Calculated properties

We ran GGA-PBEsol on Ni2AuPb (P4/mmm, tetragonal) and found that its lowest optical phonon at the zone centre (negative if imaginary) is 38.67 cm⁻¹.

We ran GGA-PBEsol on Hf2TiSiC4 (P3m1, trigonal) and found that its lowest optical phonon at the zone centre (negative if imaginary) is 45.92 cm⁻¹.

When LaCoGa5 (P4/mmm, tetragonal) is calculated with vdW-DF2, the lowest optical phonon at the zone centre (negative if imaginary) is 67.80 cm⁻¹.

When CaTiB4 (P6/mmm, hexagonal) is calculated with GGA-PBEsol, the lowest optical phonon at the zone centre (negative if imaginary) is 216.7 cm⁻¹, the resistivity from phonons at 300 K (in the basal plane) is 11.25 μΩ cm, the resistivity from phonons at 300 K (along c) is 19.71 μΩ cm, the electron-phonon coupling constant λ is 0.320 and the electrons' mean free path at 300 K is 11.40 nm.

We ran GGA-PBEsol on W4AlGe (I422, tetragonal) and found that its lowest optical phonon at the zone centre (negative if imaginary) is 96.41 cm⁻¹.

When ZnHg2SeTe2 (P3m1, trigonal) is calculated with r²SCAN, the lowest optical phonon at the zone centre (negative if imaginary) is 20.08 cm⁻¹, the mean lattice thermal conductivity at 300 K is 1.041 W/(m K), the lattice thermal conductivity along the c axis at 300 K is 0.853 W/(m K) and the mean lattice thermal conductivity at 300 K with a single isotope of each element is 1.046 W/(m K).

When InGa3P3As (P3m1) is calculated with r²SCAN, the lowest optical phonon at the zone centre (negative if imaginary) is 53.21 cm⁻¹.

We ran GGA-PBEsol on V3AgCu (I4mm, tetragonal) and found that its lowest optical phonon at the zone centre (negative if imaginary) is 130.6 cm⁻¹, its resistivity from phonons at 300 K (in the basal plane) is 36.30 μΩ cm, its resistivity from phonons at 300 K (along c) is 46.78 μΩ cm, its electron-phonon coupling constant λ is 0.576 and its electrons' mean free path at 300 K is 3.080 nm.